Compound & Symmetry & System & Theory & Ionization energy [eV] \\
\hline
Al4BiAs2Sb & R3m & (11-20) surface, 10.7 Å film & PBE+D3 & 4.52 \\